Calculated properties

When interstitial C (C_i) diffusion in Zr (space group No. 194) (highest saddle point along the three-dimensional migration path, C with 5 Zr in its first coordination shell) is calculated with r2SCAN meta-GGA, the shortest C-Zr distance is 2.13 Å, the distance of C from the nearest ideal Zr site is 1.71 Å and the length of C's hop is 1.88 Å.